First-principles data

* FeSO4 [Pnma], neutral O vacancy (1-fold site), 48-atom cell: r2SCAN+rVV10 M_tot per cell 32 μ_B, maximum atom-resolved spin moment 3.531 μ_B
* LaZn3N3 [#194], V(Zn)^0 center (3-fold site), 42-atom simulation cell, with respect to the elemental phases: BLYP (remark: doubtful: it includes the strain energy of another functional's geometry) E_form 3.27 eV
* Ta2AuAl [Immm], Li substituting for Au, 1 in 9: DFT-HSE06 (remark: doubtful: it includes the strain energy of another functional's geometry) substitution energy E_sub 1.76 eV
* NbMo3WAl [#8]: DFT (LDA) near-Fermi-level density of states (DOS, window half-width ≈ 0.4 eV) 0.728 states/eV per atom
* SrRuRhP2 [I-4m2], K substituting for Sr, 1 in 5: r2SCAN+SOC (remark: doubtful: it includes the strain energy of another functional's geometry) substitution energy E_sub 1.18 eV
* Hf2TiSiGe [#26]: DFT (LDA) (remark: doubtful: it includes the strain energy of another functional's geometry) excess enthalpy over a mechanical mixture of P4/mbm Hf2TiSi2 and P4/mbm Hf2TiGe2 0.904 meV atom⁻¹
* MgCo6AsP3 [#187], Fe(Co) center (4-fold site), 1 of 18 replaced: MACE-MPA-0 (machine-learned potential) substitution energy E_sub 0.27 eV
* NbPd9Ag2 [#123], Cd(Ag) center, 1 of 4 replaced: DFT-r2SCAN substitution energy E_sub -0.99 eV
* Ge3O4 [#55], (010) facet, film thickness 20.9 Å: SG4 conduction band minimum below the vacuum level 3.79 eV
* MgHgCdTe3 [#156]: TPSS calculated largest eigenvalue gap in the neighborhood of the Fermi level 0.473 eV, calculated HOMO-LUMO energy gap ΔEHL 0.473 eV
* Al2CS [#122]: DFT-r2SCAN me* 0.32 m0
* potassium hexachloromanganate(IV) [#225], Se(Cl) center, 1 of 24 replaced: DFT-r2SCAN (remark: doubtful: the moment doesn't fit the electron count, so bands are partly filled on this k-mesh) M_tot per cell 13.25 μ_B, maximum atom-resolved spin moment 3.111 μ_B